DFT results

polar orthorhombic (Pca21) ZrO2 with Be on 3.12% of the cation sites and compensating vacancies on 1.56% of the O sites, film orientation (001), biaxial strain +2%, one Zr31BeO63 SQS, switching path: uniform, polar ↔ spacer layer swap / LDA (remark: the same calculation in r2SCAN+rVV10 missed its lab check; real films switch at far lower fields) / Ec,int from the path's maximum slope, forward direction 37.6 MV/cm / intrinsic switching field from the maximum slope of the energy path, backward 21.7 MV/cm
polar orthorhombic (Pca21) HfO2 with Sc on 6.25% of the cation sites and compensating vacancies on 1.56% of the O sites, film orientation (111), biaxial strain +2%, one Hf30Sc2O63 SQS, switching path: uniform, polar ↔ spacer layer swap / r2SCAN (remark: the same calculation in r2SCAN+rVV10 missed its lab check; another path to the same state is lower; real films switch at far lower fields) / Ec,int from the path's maximum slope, forward direction 11.8 MV/cm / intrinsic switching field from the maximum slope of the energy path, backward 12.1 MV/cm
polar orthorhombic (Pca21) ZrO2, (011) film at -1% biaxial strain, uniform polarization reversal through the tetragonal structure / LDA (remark: the same calculation in r2SCAN+rVV10 missed its lab check; real films switch at far lower fields) / Ec,int from the path's maximum slope, forward direction 10.6 MV/cm / intrinsic switching field from the maximum slope of the energy path, backward 10.5 MV/cm
polar o-HfO2 co-doped on the cation sublattice with Ba (6.25%) and Ta (12.5%), zero stress, single Hf26Ta4Ba2O64 SQS, homogeneous polarization switching via Pbcm, O ions crossing the cation planes / r2SCAN+rVV10 (remark: this method missed its lab check; real films switch at far lower fields) / Ec,int from the path's maximum slope, forward direction 14.5 MV/cm / intrinsic switching field from the maximum slope of the energy path, backward 16.5 MV/cm
polar o-Hf0.5Zr0.5O2 co-doped on the cation sublattice with Al (3.12%) and P (3.12%), 0 GPa, one Hf15Zr15AlPO64 quasirandom supercell, spatially uniform +P to −P switching, tetragonal pathway / LDA (remark: the same calculation in r2SCAN+rVV10 missed its lab check; the tetragonal structure is distorted; real films switch at far lower fields) / Ec,int from the path's maximum slope, forward direction 31.7 MV/cm / intrinsic switching field from the maximum slope of the energy path, backward 10.1 MV/cm
Ti-alloyed polar Pca2₁ ZrO2 with Ti on 12.5% of cation sites, biaxially strained (0%) (001) film, single Zr28Ti4O64 SQS, coherent polarization reversal, O-crossing path through Pbcm (cation planes traversed) / LDA (remark: the same calculation in r2SCAN+rVV10 missed its lab check; real films switch at far lower fields) / Ec,int from the path's maximum slope, forward direction 13.0 MV/cm / intrinsic switching field from the maximum slope of the energy path, backward 13.0 MV/cm
polar orthorhombic (Pca21) Hf0.25Zr0.75O2 with Mg on 3.12% of the cation sites and compensating vacancies on 1.56% of the O sites, zero stress, single Zr24Hf7MgO63 SQS, homogeneous polarization switching via Pbcm, O ions crossing the cation planes / r2SCAN+rVV10 (remark: this method missed its lab check; real films switch at far lower fields) / Ec,int from the path's maximum slope, forward direction 14.3 MV/cm / intrinsic switching field from the maximum slope of the energy path, backward 14.4 MV/cm
polar orthorhombic (Pca21) HfO2 with Al on 6.25% of the cation sites and W on 3.12% of the cation sites, stress-free, one quasi-random Hf29Al2WO64 cell, uniform polarization reversal with the polar and spacer layers swapping roles / LDA (remark: the same calculation in r2SCAN+rVV10 missed its lab check; real films switch at far lower fields) / Ec,int from the path's maximum slope, forward direction 14.4 MV/cm / intrinsic switching field from the maximum slope of the energy path, backward 13.5 MV/cm
polar orthorhombic (Pca21) Hf0.75Zr0.25O2 with Ba on 3.12% of the cation sites and compensating vacancies on 1.56% of the O sites, stress-free boundary conditions, one quasirandom Hf23Zr8BaO63 simulation cell, whole-cell polarization switching that swaps polar and spacer layers / PBEsol (remark: the same calculation in r2SCAN+rVV10 missed its lab check; another path to the same state is lower; real films switch at far lower fields) / Ec,int from the path's maximum slope, forward direction 15.4 MV/cm / intrinsic switching field from the maximum slope of the energy path, backward 13.4 MV/cm
Ce-alloyed polar Pca2₁ ZrO2 with Ce on 12.5% of cation sites, biaxially strained (0%) (001) film, single Zr28Ce4O64 SQS, coherent polarization reversal, O-crossing path through Pbcm (cation planes traversed) / r2SCAN (remark: the same calculation in r2SCAN+rVV10 missed its lab check; real films switch at far lower fields) / Ec,int from the path's maximum slope, forward direction 13.7 MV/cm / intrinsic switching field from the maximum slope of the energy path, backward 13.7 MV/cm
polar orthorhombic (Pca21) Hf0.25Zr0.75O2 with La on 6.25% of the cation sites and compensating vacancies on 1.56% of the O sites, stress-free boundary conditions, one quasirandom Zr23Hf7La2O63 simulation cell, whole-cell polarization switching that swaps polar and spacer layers / r2SCAN (remark: the same calculation in r2SCAN+rVV10 missed its lab check; real films switch at far lower fields) / Ec,int from the path's maximum slope, forward direction 8.9 MV/cm / intrinsic switching field from the maximum slope of the energy path, backward 4.2 MV/cm
polar orthorhombic (Pca21) ZrO2 with Er on 6.25% of the cation sites and compensating vacancies on 1.56% of the O sites, (111) film at 0% biaxial strain, one quasi-random Zr30Er2O63 cell, uniform polarization reversal through the tetragonal structure / LDA (remark: the same calculation in r2SCAN+rVV10 missed its lab check; real films switch at far lower fields) / Ec,int from the path's maximum slope, forward direction 8.1 MV/cm / intrinsic switching field from the maximum slope of the energy path, backward 7.2 MV/cm
polar orthorhombic (Pca21) HfO2 with Y on 6.25% of the cation sites and W on 3.12% of the cation sites, stress-free, one quasi-random Hf29Y2WO64 cell, uniform polarization reversal through the tetragonal structure / LDA (remark: the same calculation in r2SCAN+rVV10 missed its lab check; real films switch at far lower fields) / Ec,int from the path's maximum slope, forward direction 16.2 MV/cm / intrinsic switching field from the maximum slope of the energy path, backward 15.6 MV/cm
polar orthorhombic (Pca21) HfO2 with Nd on 6.25% of the cation sites and compensating vacancies on 1.56% of the O sites, (111)-oriented film at -2% epitaxial strain, biaxial, one Hf30Nd2O63 special quasirandom structure, uniform switching through the t-phase / r2SCAN (remark: the same calculation in r2SCAN+rVV10 missed its lab check; real films switch at far lower fields) / Ec,int from the path's maximum slope, forward direction 9.2 MV/cm / intrinsic switching field from the maximum slope of the energy path, backward 8.1 MV/cm
polar orthorhombic (Pca21) HfO2 with Er on 6.25% of the cation sites and compensating vacancies on 1.56% of the O sites, (001)-oriented film at 0% epitaxial strain, biaxial, one Hf30Er2O63 special quasirandom structure, uniform switching through the t-phase / PBEsol (remark: the same calculation in r2SCAN+rVV10 missed its lab check; the tetragonal structure is no minimum here, so the path may pass by others; real films switch at far lower fields) / Ec,int from the path's maximum slope, forward direction 14.2 MV/cm / intrinsic switching field from the maximum slope of the energy path, backward 12.6 MV/cm
polar orthorhombic (Pca21) HfO2 with In on 6.25% of the cation sites and compensating vacancies on 1.56% of the O sites, (111)-oriented film at -2% epitaxial strain, biaxial, one Hf30In2O63 special quasirandom structure, uniform switching through the t-phase / r2SCAN (remark: the same calculation in r2SCAN+rVV10 missed its lab check; the tetragonal structure is distorted; real films switch at far lower fields) / Ec,int from the path's maximum slope, forward direction 12.6 MV/cm / intrinsic switching field from the maximum slope of the energy path, backward 9.7 MV/cm